Calculated properties

Task: estimate the HSE result for wurtzite-type GaN with boron substituted on 8.33% of the cation sites (σ = 0, monodomain, single SQS configuration, Ga₄₄B₄N₄₈) (remark: not checked against measurements).
Answer: e33 0.61 C/m2, e31 -0.37 C/m2, e15 -0.25 C/m2 and e31,f -0.52 C/m2

Q: What does r²SCAN give for an O atom (bonded to 2 Ga and 2 Zn; to 2 Ga and 1 Zn without the defect; 2.82 Å from the defect) at an O vacancy (charge +2; the missing O was bonded to 2 Ga and 2 Zn; nearest metals Ga at 1.8 Å, Zn at 2.3 Å, Zn at 2.6 Å, Ga at 2.6 Å and Zn at 3.0 Å) in a-GaZnO (Ga:Zn = 2:1) (remark: not checked against measurements; a learned potential made the glass; includes a lasting rearrangement of the glass; without the cell's charged background, about 0.2 eV higher per unit of positive charge; with the core hole its sign may differ)?
A: The ΔE_B(O 1s, initial state) with respect to the pristine-film O average is 1.29 eV and the initial-state O 1s core-level binding energy shift relative to the same atom in the defect-free structure is 1.13 eV.

Task: estimate the r²SCAN+rVV10 result for an unsupported ultrathin film of rutile-phase TiO₂ (P42/mnm) consisting of 6 cation planes parallel to (100) ((2×2) surface cell of 54 Å², 5 H₂O adsorbed per side) (remark: not checked against measurements).
Answer: average surface M–O_2c bond length 1.88 Å, average Bader charge of 2-fold coordinated surface O -1.14 e, average surface M–O_3c bond length 1.97 Å, average Bader charge of 3-fold coordinated surface O -1.20 e, mean Bader charge of surface H₂O species with no bonded cation neighbors 0.02 e and ⟨M–H₂O⟩ bond length for surface H₂O on 1 metal center 2.21 Å

Task: estimate the ωB97M-V//r²SCAN+rVV10 result for the reaction N-MoCl4* + N2H4 → N-MoCl3(NHNH2)* + HCl (co-reactant's ligand exchange; following N-H* + MoCl5 → N-MoCl4* + HCl; the grafted Mo is bonded to one N of the surface; one surface proton has also moved) on NH₂/NH-terminated β-Si₃N₄(0001) (6.0 NH₂ nm⁻², 6.0 NH nm⁻²) (1.50 nm² supercell) (remark: r2SCAN+rVV10 missed its lab check on barriers; a lower path may exist; the saddle may be that of another motion).
Answer: ΔE‡ (from the adsorbed state) 1.21 eV, transition-state energy relative to the separated reactants 0.22 eV, barrier for the back reaction out of an intermediate 0.77 eV and overall energy barrier including desorption (largest rise from any state to a later one) 1.58 eV

Task: estimate the r²SCAN ΔSCF on HSE06 geometries result for a Si atom (bonded to 4 C at 1.84 to 1.92 Å; 1.8 Å from the defect's centre; 1.3 Å into the 4H-SiC from the interface at the C face (000-1) of 4H-SiC) at a C dangling bond (backed by three Si) (charge 0; spin moment 1 μB; 0.9 Å into the 4H-SiC from the interface at the C face (000-1) of 4H-SiC) in a stack of SiO2 on the polar faces of 4H-SiC (model 2) (remark: atoms' shifts narrowly missed their lab check; one small model of the interface; the mean of any spin-split line; the frozen core made Si's shifts 12% too large in test molecules).
Answer: Si 2p core-level shift relative to the same atom in the defect-free structure -0.03 eV

Task: estimate the r²SCAN result for F at the (11-21)[1-100] symmetric tilt grain boundary in hcp Ru (substituting for Ru 3.5 Å from the boundary plane, one solute atom per 0.84 nm²) (remark: this method missed its lab check).
Answer: impurity segregation energy with respect to the substitutional position in bulk Ru (negative = attractive) -0.33 eV

Q: What does optB88-vdW//r²SCAN+rVV10 give for the reaction aniline → NHPh* + H* (by N-H scission, opening one of the surface's Si-Si bonds) on Si(100)-(2×1):NH₂,H (one pair per dimer, NH₂ confined to one side of the dimer row) (surface cell area 1.18 nm²) (remark: not checked against measurements)?
A: The reaction energy with the products still adsorbed, referenced to the separated reactants is -0.78 eV.

Q: What does GGA-PBEsol give for CdTiO₃ perovskite (stress-free, space group Pna21, pseudocubic axes a ≤ b ≤ c)?
A: The cell length a is 3.781 Å, the unit cell parameter b is 3.781 Å, the c lattice parameter is 3.824 Å and the formula-unit volume is 54.64 Å^3.

Q: What does PBE0-D3(BJ)/SMD//B3LYP-D4 give for the NH₃ + SiF₂(OH)(OSiH₃) reaction yielding SiF₂(OH)(NH₂) + SiH₃(OH) in water (1 molar in pure water, molecules treated as undissociated, explicit solvent omitted) (remark: checked against only a few measurements)?
A: The G(products) − G(reactants) at 25 °C is 36.2 kJ/mol.

Q: What does r²SCAN give for an O atom (bonded to 1 In, 1 Ga and 1 Zn; 2.50 Å from the defect) at interstitial H (charge +1; as a hydroxyl; nearest metals Ga at 2.4 Å, Zn at 2.5 Å, In at 2.9 Å, Zn at 2.9 Å and Zn at 3.0 Å) in amorphous InGaZnO4 of low density (5.24 g/cm³) (remark: not checked against measurements; a learned potential made the glass; includes a lasting rearrangement of the glass; without the cell's charged background, about 0.2 eV higher per unit of positive charge; with the core hole its sign may differ)?
A: The ΔE_B(O 1s, initial state) with respect to the pristine-film O average is 0.21 eV and the initial-state O 1s core-level binding energy shift relative to the same atom in the defect-free structure is 0.38 eV.

Task: estimate the GGA-PBEsol result for a junction of two fcc Cu(111) electrodes with 7.5 F atoms per nm² between them (written from bottom to top, close-packed rows parallel, upper lead a twin of the lower) (remark: the same calculation in r2SCAN missed its lab check; an idealized interface; the parted faces rebuild).
Answer: W_sep,min 1.47 J m⁻²

Q: What does PBE0-D3(BJ)/SMD//B3LYP-D4 give for Ge–Ge bond scission in Ge(SiH₃)₂(OH)-GeH₃ (SiGe cluster model) by aqueous F⁻ (reactants plus 3 explicit H2O, etchant conc. 1 M, direct non-adduct route) (remark: this method missed its lab check; the change with temperature is unreliable; ωB97M-V's barriers for Ge and SiGe are far above those from measured etch rates)?
A: The log10 of the pseudo-first-order Eyring rate constant per bond in s⁻¹ at 80 °C and 1 mol/L etchant is -7.9.

Task: estimate the RPA@PBEsol//r²SCAN+rVV10 result for Mo(CO)₆ adsorption on TiN(111) carrying a complete O overlayer in the positions of the next N plane (undissociated, 1.08 molecules/nm²) (remark: not checked against measurements; an idealized termination).
Answer: E_ads (negative for stable adsorption) -0.42 eV

Task: estimate the rev-vdW-DF2//r²SCAN+rVV10 result for an inhibitor layer of ethanol (bound by EtOH + OH* → C2H5O* + H2O) on Cu₂O(100) surface bearing 5.6 bridging OH groups per nm², representing the native oxide of copper (surface cell area 1.43 nm²) (remark: r2SCAN+rVV10 missed its lab check on layers' densities and losses).
Answer: saturation packing density, limited by available sites or by a loss of over 0.5 eV in energy gain relative to the first molecule 5.6 molecules per nm²

Q: What does r²SCAN+rVV10 give for Ga(iPr)3 adsorbed on α-cristobalite SiO2(101) with 4.9 single silanols per nm² (coverage 0.61 per nm², intact)?
A: The shortest bond from adsorbate Ga to surface O is 2.19 Å and the maximum change in Ga–C bond length upon adsorption is 0.024 Å.

Task: estimate the RPBE//r²SCAN+rVV10 result for the etch step *Ga + *OH + HF(g) + H2O(g) → *Ga-F + H2O(g) + H2O(g) (HF turning OH into H2O, with H2O as the proton's relay) on GaAs(110), with one OH on each top Ga and one H on each top As (1.35 nm² supercell) (remark: not checked against measurements; the surface is metastable, as it has a lower form).
Answer: barrier height measured from the adsorbed state 0.32 eV, transition-state energy relative to the separated reactants -0.35 eV and E_a,rev (from the adsorbed products) 0.44 eV

Task: estimate the r²SCAN+rVV10//rev-vdW-DF2 result for the reaction Rh(acac)(cod)(g) + 67/2 H2O2(g) → Rh(s) + 13 CO2(g) + 43 H2O(g) (acac: acetylacetonate, cod: 1,5-cyclooctadiene) (remark: this method missed its lab check, putting depositions too far uphill).
Answer: electronic contribution to the reaction energy -106.55 eV, reaction Gibbs energy at 200 °C with all gaseous species at partial pressures of 1 bar -121.51 eV, reaction Gibbs energy at 300 °C with all gaseous species at partial pressures of 1 bar -124.45 eV and reaction Gibbs energy at 400 °C with all gaseous species at partial pressures of 1 bar -127.32 eV

Q: What does HSE06-D3(BJ)//r²SCAN+rVV10 give for the reaction SnH4(g) → SnH3* + H* (dissociative adsorption) at neighbouring atoms of two dimers in one row (bare Ge and bare Ge) on bare Si(001)-2×1 surface (2.36 nm² supercell) (remark: r2SCAN+rVV10 missed its lab check on barriers; a barrierless path may exist; a state with two lone dangling bonds may have a lower, spin-polarized form)?
A: The ΔE‡ (from the adsorbed state) is 0.25 eV, the transition-state energy relative to the separated reactants is -0.46 eV and the activation energy for the back reaction is 1.49 eV.

Task: estimate the r²SCAN on r²SCAN+rVV10 geometries result for a Cl atom (in Cl3Hf; bonded to Hf) of the adsorbed product of the step HfCl4 → HfCl3* + Cl* on unfunctionalized (0001) face of hexagonal La₂O₃ (adsorbate coverage of 0.83 per nm²) (remark: the product may have lower forms).
Answer: ground-state Bader charge of Cl -0.67 e

Q: What does r²SCAN+rVV10 give for antipolar orthorhombic (Pbca) ZrO2 with Al on 6.25% of the cation sites and compensating vacancies on 1.56% of the O sites (stress-free, one quasi-random Zr30Al2O63 cell) (remark: not checked against measurements)?
A: The smallest pseudocubic lattice constant is 5.020 Å, the intermediate pseudocubic lattice parameter is 5.077 Å and the longest edge of the pseudocubic cell is 5.228 Å.

Task: estimate the GGA-PBEsol result for the Pt solute–vacancy exchange jump into a neighboring Mo site of Mo (space group Im3̄m) (jump vector (0.5, 0.5, 0.5) in fractional coordinates, jump length 2.73 Å) (remark: not checked against measurements).
Answer: activation barrier for the jump 0.85 eV

Q: What does RPBE + transition-state theory with r²SCAN vibrations give for v(Al) in Al₃Zr (space group Pm3̄m) (remark: the same calculation in r2SCAN missed its lab check on diffusion in compounds)?
A: The log₁₀ of the defect's own diffusivity (cm²/s, not multiplied by defect concentration) at 300 °C is -9.7.

Task: estimate the rev-vdW-DF2 result for the band of the N-C stretch of CH3 bonded to N (the 3rd highest in wavenumber of 3 such; 2 modes per cell) at the reacting site after the step N-H* + Hf(NEtMe)4 → N-Hf(NEtMe)3* + HNEtMe on (101̄0) surface of AlN with one NH₂ group bonded to each outermost aluminum and one hydrogen atom to each outermost nitrogen (0.9 nm² surface cell) (remark: the product may have lower forms).
Answer: average bond length for the stretching mode 1.463 Å

Q: What does r²SCAN give for an O atom (bonded to 1 In, 2 Ga and 1 Zn at 1.87 to 2.39 Å) in a-InGaZnO (In:Ga:Zn = 2:2:1) (pristine structure from quench run 6) (remark: such values missed their lab check; a learned potential made the glass)?
A: The oxygen-17 quadrupolar coupling C_Q is 3.76 MHz and the η_Q is 0.29.

Q: What does PBEsol on r²SCAN+rVV10 geometries give for 180° domain wall on (010) in ferroelectric orthorhombic Pca2_1 ZrO₂ with Ge substituted for Zr at the wall (locally Pbca boundary, tetragonal motif reversed, polar layers not offset, defect with charge 0 at (0, 0, 0) in the paraelectric parent cell, 54 Å² of boundary per defect) (remark: not checked against measurements)?
A: The binding energy of the defect to the domain wall, positive for attraction is -0.003 eV and the absolute value of the defect energy difference between the two domains is 0.000 eV.

Task: estimate the HSE06 on r²SCAN geometries result for Si3Ge (P-4m2) with In on 2.08% of the Si sites (7.5×10²⁰ cm⁻³) (ordered alloy, periodic array of neutral dopants, site beside 2 Si and 2 Ge, at the undoped r2SCAN lattice, site symmetry mm2, no spin-orbit coupling) (remark: this method missed its lab check; another form is close in energy, and other methods may prefer it).
Answer: optical m* for p-type carriers 0.360 mₑ and unscreened plasma energy ħω_p 1.70 eV

Task: estimate the scalar-relativistic PBE0 result for a pair of neutral P and Y atoms in vacuum (zero of energy at infinitely separated atoms, lowest electronic state obtained) (remark: not checked against measurements).
Answer: V(r = 1.8 Å) 1.152 eV, V(r = 2 Å) -1.969 eV and V(r = 2.2 Å) -3.049 eV

Q: What does r²SCAN give for vacancy-compensated Fe-doped Hf₀.₅Zr₀.₅O₂ in the antipolar Pbca structure, 18.8% Fe on cation sites, 4.69% V_O on O sites (zero stress, one Hf₁₃Zr₁₃Fe₆O₆₁ special quasirandom structure (SQS)) (remark: not checked against measurements)?
A: The smallest pseudocubic lattice constant is 5.010 Å, the intermediate pseudocubic lattice parameter is 5.066 Å and the longest edge of the pseudocubic cell is 5.210 Å.

Q: What does dielectric-dependent range-separated hybrid r²SCAN give for free-standing 2H-MoSe₂ monolayer with an adsorbed Sn atom (remark: such values missed their lab check)?
A: The (+/2+) double donor level above the valence band is 0.22 eV, the (+/2+) double donor level below the conduction band is 2.21 eV, the vacuum-referenced (+2/+1) charge transition level is -5.76 eV, the (0/+) donor level above the valence band is 1.11 eV, the (0/+) donor level below the conduction band is 1.33 eV and the vacuum-referenced (+1/0) charge transition level is -4.88 eV.

Q: What does PBE0-D3(BJ) give for gaseous InMe2(NiPr2)?
A: The permanent electric dipole moment is 0.33 D, the highest occupied molecular orbital (HOMO) energy is -5.62 eV, the computed ε_LUMO − ε_HOMO is 5.09 eV, the ZPE is 696.1 kJ/mol, the standard molar entropy at 298 K is 531 J/(mol K) and the harmonic frequency of the strongest IR band is 3114 cm^-1.

Task: estimate the r²SCAN result for interstitial F in a stack of orthorhombic Hf0.5Zr0.5O2 between TiN(111) electrodes with 5.6 more O per nm² (within the electrode, d = 1.6 Å from interface 1, 6.3×10¹³ cm^-2) (remark: one site in one model; the defect moves or rebonds away from this site; the oxide holds a little charge at the Fermi level; only its sign was checked against measurements).
Answer: electron Schottky barrier shift (positive if the effective work function rises) 0.10 eV

Task: estimate the a collision-limit estimate on PBE0-D3(BJ) result for the gas-phase reaction GaH2(OtBu) → GaH2 + OtBu (remark: not checked against measurements).
Answer: log10(k∞,max/s⁻¹) at 200 °C -23.1, log10(k∞,max/s⁻¹) at 300 °C -15.9 and log10(k∞,max/s⁻¹) at 400 °C -10.8